Simulation summary

According to r2SCAN, α-trilithium borate has a formation energy of -2.42 eV per atom.
According to r2SCAN, orthorhombic Al$_{4}$CoSc (Pmma, orthorhombic) has a formation energy of -0.46 eV per atom.
According to r2SCAN, PdCuZn (I4mm) has a formation energy of -0.29 eV per atom.
At the r²SCAN+rVV10 level, orthorhombic AuBiO$_{3}$ (Pnma, orthorhombic) shows a formation energy of -0.77 eV per atom.
According to r2SCAN, tetragonal Ga$_{3}$Mg$_{5}$ (I4/mcm, tetragonal) has a formation energy of -0.13 eV per atom.
According to r²SCAN+rVV10, CsNa2PSe4 (I-42m) has a formation energy of -0.94 eV per atom.
According to r2SCAN, hexagonal Co$_{3}$SrGe$_{2}$ (P6$_{3}$/mmc, hexagonal) has a formation energy of -0.26 eV per atom.
According to r²SCAN+rVV10, monoclinic CrCsP$_{2}$Se$_{7}$ (C2, monoclinic) has a formation energy of -0.55 eV per atom.
According to r²SCAN+rVV10, monoclinic Bi$_{2}$PbO$_{4}$ (C2/m, monoclinic) has a formation energy of -1.27 eV per atom.
At the r2SCAN level, Li2CuInF8 (Cmmm) shows a formation energy of -2.54 eV per atom.
According to r²SCAN+rVV10, monoclinic C$_{15}$H$_{18}$O$_{5}$ (P2$_{1}$, monoclinic) has a formation energy of -0.31 eV per atom.
According to r2SCAN, orthorhombic ZnMgBaO$_{3}$ (Cmcm, orthorhombic) has a formation energy of -2.42 eV per atom.
At the r2SCAN level, ScZr3Ru4 (Pmmm) shows a formation energy of -0.73 eV per atom.
At the r2SCAN level, RhNb4S8 (P63/mmc) shows a formation energy of -1.22 eV per atom.
According to r²SCAN+rVV10, orthorhombic Ta$_{2}$CoS$_{5}$ (Cmcm, orthorhombic) has a formation energy of -1.03 eV per atom.
According to r²SCAN+U, monoclinic SnMn$_{2}$CuCl$_{8}$ (P2/m, monoclinic) has a formation energy of -1.22 eV per atom.
According to r2SCAN, rhombohedral Ni$_{6}$CuS$_{8}$ (R-3, rhombohedral) has a formation energy of -0.35 eV per atom.
According to r²SCAN+rVV10, SrCa5Br12 (C2/m) has a formation energy of -2.31 eV per atom.
At the r²SCAN+rVV10 level, HgTl4OSe (#11) shows a formation energy of -0.43 eV per atom.
According to r2SCAN, V5Rh4Pt (P4/mmm) has a formation energy of -0.45 eV per atom.
At the r2SCAN level, tetragonal CuRhNi$_{2}$N (P4/mmm, tetragonal) shows a formation energy of 0.06 eV per atom.
According to r2SCAN, Y3Au3Zn8 (C2/m) has a formation energy of -0.53 eV per atom.
According to r²SCAN+rVV10, trigonal YH$_{2}$Br (P-3m1, trigonal) has a formation energy of -1.26 eV per atom.
According to r2SCAN, orthorhombic ZnNi$_{3}$Y$_{2}$ (Fmmm, orthorhombic) has a formation energy of -0.34 eV per atom.